First-principles data

compound & space group & method & isochoric specific heat at 298 K [J/(g K)] \\
\hline
Y3BiO3 & C2/m, #12 & DFT-r2SCAN & 0.290 \\
Ba4NiO6 & R-3c, #167 & r2SCAN+U & 0.337 \\
BaMgSe2 & Pnma, #62 & r2SCAN+rVV10 & 0.299 \\
RbIn(SeO3)2 & Pnma, #62 & DFT-r2SCAN & 0.429 \\
CsLuCdTe3 & Cmcm, #63 & r2SCAN+rVV10 & 0.183 \\
HfVSi2O7 & C2, #5 & r2SCAN+U & 0.462 \\
LiLaTiO4 & P4/nmm & DFT-r2SCAN & 0.525 \\
BaEr2NiO5 & Immm, #71 & r2SCAN+U & 0.307 \\
BaZn(CN2)2 & Pbca, #61 & DFT-r2SCAN & 0.482 \\
scheelite-type YVO4 & I41/a, #88 & DFT-r2SCAN & 0.541 \\
ZrGe2O6 & P-31m & DFT-r2SCAN & 0.480 \\
K2CaMgSb2 & P-4m2, #115 & r2SCAN+rVV10 & 0.374 \\
CsPt2Se3 & R-3m, #166 & r2SCAN+rVV10 & 0.188 \\
Li3Sc3ZrSe8 & R-3m & DFT-r2SCAN & 0.402 \\
SrCuTeO6 & P312, #149 & DFT-r2SCAN & 0.451 \\
CuNiF6 & R-3, #148 & r2SCAN+U & 0.691 \\